Calculated properties

Within PBE0-D3(BJ)/SMD//B3LYP-D4 with 12 explicit outer waters, the aqueous equilibrium [Bi(OH)(H2O)5]²⁺ ⇌ [Bi(OH)2(H2O)4]⁺ + H⁺ (remark: the same calculation in ωB97M-V/SMD missed its lab check; the method's mean absolute error on like measurements is 2.2 log units) is found to have a pKa value at 25 °C of 0.1.

the loss of H⁺ from C4H4O4 to give C4H3O4⁻ in water (ligand, in any protonation state: maleate) was studied in LC-ωPBE-D3(BJ)/SMD//B3LYP-D4 with no outer waters and a literature proton hydration energy (remark: the same calculation in ωB97M-V/SMD missed its lab check; the method's mean absolute error on like measurements is 3.8 log units), where its pKa value at 25 °C equals 5.1.

the aqueous equilibrium [Co(NH3)(H2O)5]³⁺ ⇌ [Co(NH3)(OH)(H2O)4]²⁺ + H⁺ was studied in ωB97M-V/SMD//B3LYP-D4 with no outer waters and a literature proton hydration energy (remark: this method missed its lab check; the method's mean absolute error on like measurements is 4.1 log units), where its pKa value at 25 °C equals -6.2 and its standard free energy of reaction (ΔG°_r, 25 °C) equals -35.2 kJ mol⁻¹.

Within LC-ωPBE-D3(BJ)/SMD//B3LYP-D4 with no outer waters and a literature proton hydration energy, aqueous dissociation ([Cu(C2H7NO)(H2O)4]^2+ = [Cu(C2H7NO)(OH)(H2O)2]^+ + H2O + H^+) (ligand, in any protonation state: ethanolamine) (remark: the same calculation in ωB97M-V/SMD missed its lab check; the method's mean absolute error on like measurements is 4.1 log units) is found to have a pKa value at 25 °C of 6.8.

Within LC-ωPBE-D3(BJ)/SMD//B3LYP-D4 with no outer waters and a literature proton hydration energy, the aqueous equilibrium C10H9N2⁺ ⇌ C10H8N2 + H⁺ (ligand, in any protonation state: 2,2′-bipyridine) (remark: the same calculation in ωB97M-V/SMD missed its lab check; the method's mean absolute error on like measurements is 3.8 log units) is found to have a pKa value at 25 °C of 8.1.

Within r2SCAN-D4/SMD//B3LYP-D4 with no outer waters and a literature proton hydration energy, the dissociation of aqueous [Sn(NH3)2(H2O)2]²⁺ into [Sn(NH3)2(OH)(H2O)]⁺ and H⁺ (remark: the same calculation in ωB97M-V/SMD missed its lab check; the method's mean absolute error on like measurements is 4.0 log units) is found to have a pKa value at 25 °C of 1.7.

the acid dissociation [WO2(C2H4O2)(OH)2(H2O)] ⇌ [WO2(C2H3O2)(OH)2(H2O)]⁻ + H⁺ in water (ligand, in any protonation state: acetate) was studied in LC-ωPBE-D3(BJ)/SMD//B3LYP-D4 with no outer waters and a literature proton hydration energy (remark: the same calculation in ωB97M-V/SMD missed its lab check; the method's mean absolute error on like measurements is 4.1 log units), where its pKa value at 25 °C equals 2.5.

Within r2SCAN-D4/SMD//B3LYP-D4 with no outer waters and a literature proton hydration energy, the acid dissociation [MoF(OH)3(H2O)2] ⇌ [MoF(OH)4(H2O)]⁻ + H⁺ in water (remark: the same calculation in ωB97M-V/SMD missed its lab check; the method's mean absolute error on like measurements is 4.0 log units) is found to have a pKa value at 25 °C of 7.5.

the acid dissociation [MoO2(C6H7O7)(OH)] ⇌ [MoO2(C6H6O7)(OH)]⁻ + H⁺ in water (ligand, in any protonation state: citrate) was studied in PBE0-D3(BJ)/SMD//B3LYP-D4 with 12 explicit outer waters (remark: the same calculation in ωB97M-V/SMD missed its lab check; the method's mean absolute error on like measurements is 2.2 log units), where its pKa value at 25 °C equals -0.5.

Within LC-ωPBE-D3(BJ)/SMD//B3LYP-D4 with no outer waters and a literature proton hydration energy, the acid dissociation [Pt(OH)4(H2O)2] ⇌ [Pt(OH)5(H2O)]⁻ + H⁺ in water (remark: the same calculation in ωB97M-V/SMD missed its lab check; the method's mean absolute error on like measurements is 4.1 log units) is found to have a pKa value at 25 °C of 6.3.

Within r2SCAN-D4/SMD//B3LYP-D4 with 12 explicit outer waters, the aqueous equilibrium HS⁻ ⇌ S²⁻ + H⁺ (ligand, in any protonation state: sulfide) (remark: the method's mean absolute error on like measurements is 2.0 log units) is found to have a pKa value at 25 °C of 17.2.

the loss of H⁺ from [MoOF4(OH)]⁻ to give [MoO2F4]²⁻ in aqueous solution was studied in PBE0-D3(BJ)/SMD//B3LYP-D4 with no outer waters and a literature proton hydration energy (remark: the same calculation in ωB97M-V/SMD missed its lab check; the method's mean absolute error on like measurements is 4.1 log units), where its pKa value at 25 °C equals 0.5.

Within r2SCAN-D4/SMD//B3LYP-D4 with 12 explicit outer waters, the aqueous equilibrium C6H20N4²⁺ ⇌ C6H19N4⁺ + H⁺ (ligand, in any protonation state: triethylenetetramine) (remark: the method's mean absolute error on like measurements is 2.0 log units) is found to have a pKa value at 25 °C of 5.1.

Within ωB97M-V/SMD//B3LYP-D4 with no outer waters and a literature proton hydration energy, the aqueous equilibrium [Bi(H2O2)(OH)(H2O)4]²⁺ ⇌ [Bi(HO2)(OH)(H2O)3]⁺ + H2O + H⁺ (ligand, in any protonation state: peroxide) (remark: this method missed its lab check; the method's mean absolute error on like measurements is 4.1 log units) is found to have a pKa value at 25 °C of -3.3 and a standard free energy of reaction (ΔG°_r, 25 °C) of -19.0 kJ mol⁻¹.

Within ωB97M-V/SMD//B3LYP-D4 with 12 explicit outer waters, the aqueous equilibrium [Cr(NH3)3(H2O)3]³⁺ ⇌ [Cr(NH3)3(OH)(H2O)2]²⁺ + H⁺ (remark: this method missed its lab check; the method's mean absolute error on like measurements is 1.6 log units) is found to have a pKa value at 25 °C of 1.8 and a standard free energy of reaction (ΔG°_r, 25 °C) of 10.3 kJ mol⁻¹.

the acid dissociation [WO2F2(H2O)2] ⇌ [WO2F2(OH)(H2O)]⁻ + H⁺ in water was studied in ωB97M-V/C-PCM//B3LYP-D4 with no outer waters and a literature proton hydration energy (remark: the same calculation in ωB97M-V/SMD missed its lab check), where its pKa value at 25 °C equals -3.1.

Within ωB97M-V/SMD//B3LYP-D4 with 12 explicit outer waters, the acid dissociation [Hf(HPO4)(OH)2(H2O)3] ⇌ [Hf(HPO4)(OH)3(H2O)2]⁻ + H⁺ in water (ligand, in any protonation state: phosphate) (remark: this method missed its lab check; the method's mean absolute error on like measurements is 1.6 log units) is found to have a pKa value at 25 °C of 4.0 and a standard free energy of reaction (ΔG°_r, 25 °C) of 22.7 kJ mol⁻¹.

H⁺ release from aqueous [Zr(OH)3(H2O)3]⁺ to form dissolved [Zr(OH)4(H2O)2] was studied in ωB97M-V/SMD//B3LYP-D4 with 12 explicit outer waters plus a DLPNO-CCSD(T) correction found without them (remark: the same calculation in ωB97M-V/SMD missed its lab check; the method's mean absolute error on like measurements is 1.9 log units), where its pKa value at 25 °C equals 6.2.

the aqueous equilibrium [Mn(HO2)(H2O)5]²⁺ ⇌ [Mn(O2)(H2O)4]⁺ + H2O + H⁺ (ligand, in any protonation state: peroxide) was studied in r2SCAN-D4/SMD//B3LYP-D4 with no outer waters and a literature proton hydration energy (remark: the same calculation in ωB97M-V/SMD missed its lab check; the method's mean absolute error on like measurements is 4.0 log units; spin-contaminated), where its pKa value at 25 °C equals -3.0.

the loss of H⁺ from HNCS to give NCS⁻ in water (ligand, in any protonation state: thiocyanate) was studied in LC-ωPBE-D3(BJ)/SMD//B3LYP-D4 with no outer waters and a literature proton hydration energy (remark: the same calculation in ωB97M-V/SMD missed its lab check; the method's mean absolute error on like measurements is 3.8 log units), where its pKa value at 25 °C equals 1.9.

Within DLPNO-CCSD(T)/CBS//B3LYP-D4 plus ωB97M-V/SMD solvation with no outer waters and a literature proton hydration energy, the aqueous equilibrium [Ti(H3SiO4)(OH)3(H2O)2] ⇌ [TiO(H3SiO4)(OH)2]⁻ + 2 H2O + H⁺ (ligand, in any protonation state: silicate) (remark: the same calculation in ωB97M-V/SMD missed its lab check; the method's mean absolute error on like measurements is 4.4 log units) is found to have a pKa value at 25 °C of -0.5.

Within ωB97M-V/SMD//B3LYP-D4 with no outer waters and a literature proton hydration energy, the acid–base equilibrium C4H5O4⁻ ⇌ H⁺ + C4H4O4²⁻ in aqueous medium (ligand, in any protonation state: succinate) (remark: this method missed its lab check; the method's mean absolute error on like measurements is 3.0 log units) is found to have a pKa value at 25 °C of 7.9 and a standard free energy of reaction (ΔG°_r, 25 °C) of 44.9 kJ mol⁻¹.

the dissociation of aqueous [MoO(OH)(H2O)4]²⁺ into [MoO(OH)2(H2O)3]⁺ and H⁺ was studied in LC-ωPBE-D3(BJ)/SMD//B3LYP-D4 with no outer waters and a literature proton hydration energy (remark: the same calculation in ωB97M-V/SMD missed its lab check; the method's mean absolute error on like measurements is 4.1 log units), where its pKa value at 25 °C equals -5.6.

Within r2SCAN-D4/SMD//B3LYP-D4 with 12 explicit outer waters, the acid dissociation [NbO(H3SiO4)(OH)2(H2O)2] ⇌ [NbO(H3SiO4)(OH)3(H2O)]⁻ + H⁺ in water (ligand, in any protonation state: silicate) (remark: the same calculation in ωB97M-V/SMD missed its lab check; the method's mean absolute error on like measurements is 2.6 log units) is found to have a pKa value at 25 °C of 5.1.